Crystal & Space group & Functional & Shear modulus [GPa] & Modulus of elasticity in tension [GPa] & measured \\
\hline
Ca$_{10}$O$_{25}$V$_{6}$ & P1, no. 1 & DFT-r2SCAN & 27 & 72 & - \\
N$_{5}$Sc$_{2}$Ta$_{2}$Ti & R-3m, no. 166 & DFT-r2SCAN & 194 & 474 & - \\
LiNa$_{2}$NbO$_{4}$ & P2/c, no. 13 & DFT-r2SCAN & 55 & 137 & - \\
As$_{35}$Ga$_{18}$In$_{17}$MnSe & Pm, no. 6 & r²SCAN+rVV10 & 35 & 89 & - \\
perovskite gadolinium orthogallate & - & DFT-r2SCAN & 91 & 235 & - \\
AlMn$_{3}$ & I4/mmm, no. 139 & DFT-r2SCAN & 72 & 174 & - \\
PaHfC2 & R-3m & DFT-r2SCAN & 133 & 331 & - \\
FeHfO$_{3}$ & Pnma, no. 62 & r²SCAN+U & 68 & 176 & - \\
In$_{2}$Te$_{8}$Zr$_{5}$ & C2/m, no. 12 & r²SCAN+rVV10 & 27 & 68 & - \\
OsSbS & P21 & r²SCAN+rVV10 & 103 & 253 & - \\
Hf$_{5}$N$_{6}$ & P-3m1, no. 164 & DFT-r2SCAN & 96 & 254 & - \\
AsOTbZn & P4/nmm, no. 129 & DFT-r2SCAN & 41 & 107 & - \\
Y23Ir20 & P-1 & DFT-r2SCAN & 49 & 129 & - \\
MoPd$_{2}$ & Immm, no. 71 & DFT-r2SCAN & 105 & 275 & - \\
RbSb & P2$_{1}$/c, no. 14 & r²SCAN+rVV10 & 7 & 18 & - \\
MgRh2Si & Fm-3m & r²SCAN+rVV10 & 96 & 248 & - \\
In$_{5}$Mg$_{6}$Zn & P2/m, no. 10 & DFT-r2SCAN & 21 & 54 & - \\
ScZr2Ge3 & Cmcm & DFT-r2SCAN & 65 & 165 & - \\
Pd$_{7}$Te$_{3}$ & C2/m, no. 12 & DFT-r2SCAN & 24 & 66 & - \\
Heusler Co$_{2}$GaNb & - & DFT-r2SCAN & 99 & 257 & - \\
HfMoCo2Si2 & P21/m & r²SCAN+rVV10 & 130 & 327 & - \\
Li$_{4}$Mg$_{2}$S$_{4}$Sb$_{2}$Sr$_{3}$ & P-3m1, no. 164 & r²SCAN+rVV10 & 29 & 70 & - \\
O$_{4}$Pd$_{3}$Sr & Pm-3n, no. 223 & DFT-r2SCAN & 71 & 186 & - \\
MnCoB2 & P-1 & DFT-r2SCAN & 170 & 422 & - \\
magnesium orthovanadate & I-4, no. 82 & r²SCAN+U & 52 & 136 & - \\
C$_{2}$TaV$_{2}$Zn & P6$_{3}$/mmc, no. 194 & DFT-r2SCAN & 130 & 315 & - \\
B2 ScRu & Pm-3m & DFT-r2SCAN & 57 & 153 & Young's modulus = 155 GPa (B2) \\
Mg$_{3}$Ni$_{2}$ & P4$_{1}$32, no. 213 & DFT-r2SCAN & 35 & 91 & - \\
Nb$_{5}$Te$_{4}$ & I4/m, no. 87 & DFT-r2SCAN & 42 & 107 & - \\
Ga$_{2}$La$_{3}$Se$_{7}$ & P3, no. 143 & r²SCAN+rVV10 & 23 & 61 & - \\
Cd$_{3}$MgO$_{4}$ & Pmn2$_{1}$, no. 31 & DFT-r2SCAN & 23 & 64 & - \\
AsHf$_{6}$Sc$_{3}$Te$_{23}$Ti$_{3}$ & P31m, no. 157 & DFT-r2SCAN & 14 & 35 & - \\